First-principles data

Task: estimate the PBEsol result for CaBe2N2 (P-3m1).
Answer: electron effective mass m* 0.61 mₑ

Q: What does PBEsol give for Y3Ni13B2 (P6/mmm) (at 3 GPa)?
A: The mean atomic volume is 12.1 Å³/atom.

Task: estimate the PBE result for 6H-silicon carbide.
Answer: computed minimum vertical band gap 3.133 eV
As measured, SiC (cubic, F-43m) has a smallest direct gap of 6.0 eV (300 K).

Q: What does r2SCAN give for the cadmium zinc telluride CdZn2Te3 (C2221) (+0.75% biaxial strain in the (100) plane)?
A: The lattice parameter along the a axis is 6.224 angstrom, the cell length b is 18.86 angstrom, the cell parameter along the c axis is 6.301 angstrom, the crystal density is 5.620 g cm⁻³, the avg. NN distance rNN is 2.687 angstrom and the minimum first-shell distance around Zn is 2.655 angstrom.

Q: What does PBEsol give for CaC2 (calcium acetylide) (I4/mmm)?
A: The E_f is 0.07 eV per atom.
When CaC2 (I4/mmm) is measured, the formation enthalpy is -59.8 kJ/mol (C11, 298 K).

Task: estimate the r²SCAN+D3(BJ) result for Se (Pm-3m) (remark: doubtful: it includes the strain energy of another functional's geometry).
Answer: total-energy difference E − E_P3121 188.4 meV per atom

Task: estimate the PET-OMat-S (machine-learned potential) result for Sc2InAlN4 (C2/m) (+2.4% uniaxial strain along [100]).
Answer: strain energy Es 6.354 meV per atom and uniaxial stress σ (positive in tension) 7.525 GPa

Q: What does PBEsol+D3(BJ) give for Bi2S3 (bismuth(III) sulfide) (R-3m) (+2% uniaxial strain along [11-20])?
A: The strain energy Es is 2.110 meV per atom and the uniaxial stress σ (positive in tension) is 1.379 GPa.